2H-WSe2 (P63/mmc) with Br on 1.56% of the Se sites (5.0×10²⁰ cm⁻³), bulk layered crystal, periodic array of neutral dopants, at the undoped r2SCAN+rVV10 lattice, no spin-orbit coupling / LAK on r2SCAN+rVV10 geometries (remark: not checked against measurements) / calculated undoped host band gap: 1.201 eV
anatase TiO2 (I41/amd), Ni on Ti's site, charge +1, spin 1/2, about Cs symmetry, nucleus: Ti with 6 O at 1.81 to 2.17 Å, 2.17 Å from the atom with the most spin / DD-PBE0 on HSE06 geometries (remark: a lower, rearranged state exists) / spin-up minus spin-down electron count in the atom's Voronoi cell: -0.015 electrons
cubic GaP, C interstitial (C(i)), charge state +1, 1 unpaired electron, free-carrier scattering neglected, defect concentration 1 × 10²⁰ cm⁻³ / PBEsol (partly with r2SCAN force constants) + T-matrix and Boltzmann transport (remark: the same calculation in r2SCAN missed its lab check on dopants that give free carriers; the defect's scattering is probably a little low; leaves out scattering by the defect's spin or reorientation; from a small supercell, whose images affect the defect strongly) / 200 K lattice thermal conductivity: 44.9 W/m·K / 400 K lattice thermal conductivity: 25.4 W/m·K / 600 K lattice thermal conductivity: 18.3 W/m·K
C-type Y2O3, H interstitial (H(i)), total magnetization (μB): 1 for q = 0, 0 for q = -1, metastable minimum for q = 0 / HSE06 (remark: one charge is never the lowest (negative U); the host also self-traps holes; such energies were too low in their lab check) / vertical emission energy for recombination of a valence band hole with the defect in charge state -1: 0.54 eV / vertical hole photoionization energy of the defect in charge state 0: 3.29 eV
gas-phase proton-transfer reaction TiBr3I + HI → TiBr2I2 + HBr / r2SCAN-D4//ωB97X-D3(BJ) (remark: the same calculation in ωB97M-V missed its lab check on activation energies) / activation enthalpy ΔH‡ at 298 K for the singlet pathway from isolated reactants: 50.7 kJ mol⁻¹
amorphous oxide with a metal composition of In:Ga:Zn = 4:1:1, In atom (bonded to 5 O at 2.03 to 2.53 Å), quenched structure 7, no defects / r2SCAN with semicore states (remark: such values missed their lab check, which had only other elements; a learned potential made the glass) / ¹¹⁵In nuclear quadrupole coupling constant (C_Q): 264 MHz
F⁻ formation from gaseous TiF4(C2H4) by electron-induced ion-pair dissociation, leaving TiF3(C2H4)⁺ / CCSD(T)//ωB97X-D3(BJ) (remark: not checked against measurements; some of this molecule's thresholds have a large triples correction) / thermodynamic threshold energy at 0 K: 9.81 eV
bare (0001) surface of α-Al2O3, band of the antisymmetric deformation of CH3 bonded to N (mixed with the umbrella of CH3 bonded to N; 8 modes per cell) at the reacting site after the step SiMe2(NMe2)2 → SiMe2(NMe2)* + NMe2*, cell covering 1.4 square nanometres / PBEsol (remark: not checked against measurements; other bonds also changed, which the equation doesn't show; the product may have lower forms) / infrared band strength per cell for out-of-plane polarisation: 24 km/mol
3C-SiC (F-43m), Ni replacing Si (Ni(Si)), 3C polytype, charge +1, spin 1/2, about C3v symmetry, nucleus: C with 3 Si at 1.89 to 1.91 Å and 1 Ni at 1.93 Å, 1.93 Å from the atom with the most spin, mean of 3 alike / HSE06 / ¹³C Fermi contact term a: 1.14 MHz / anisotropic ¹³C HFC A_aniso (A∥ = A_iso + 2A_aniso): -6.97 MHz / spin-up minus spin-down electron count in the atom's Voronoi cell: -0.030 electrons / atomic p spin population ρ_p (PAW sphere): -0.021 electrons
Si-N cleavage by F⁻(aq) + NH4⁺(aq) in Si(NHSiH3)(NH2)2-NHSiH3 (SiN cluster model), associative route in 1 M pre-associated etchant with 3 extra explicit solvent waters / ωB97M-V/C-PCM//B3LYP-D4 (remark: this method missed its lab check; probably overstates the barrier, as another protonated group would leave first; ωB97M-V's Si-N barriers are far below those from measured etch rates) / overall free-energy barrier ΔG‡ (25 °C, largest climb from the reactants or any earlier minimum, even an off-pathway one): 65.5 kJ mol⁻¹ / lg(k/s⁻¹) per bond from Eyring theory at 25 °C and c(preassociated etchant) = 1 mol/L: 1.3
AlSb (F-43m), Sr on Al's site, with the pure elements as reservoirs / r2SCAN+rVV10 with HSE06 band edges (remark: not converged with the cell's size; not checked against measurements) / defect formation energy E^f for a mid-gap Fermi level: 0.57 eV / q minimizing the formation energy E_f(q) at E_F = E_g/2 above the VBM: -1 e
Ge4SeS3 (P-1), Hf replacing Ge (Hf(Ge)), ordered alloy, Wyckoff position 2i, coordinated by 3 S at an average distance of 2.44 Å / HSE06 (remark: spin-orbit coupling matters here, and is left out; a less sure level; less sure for a partly filled d or f shell) / (+2/+1) defect level above the top of the valence band: 0.88 eV / (+2/+1) defect level below the bottom of the conduction band: 0.76 eV / (+1/0) defect level above the top of the valence band: 1.22 eV / donor ionization energy (+1/0): 0.42 eV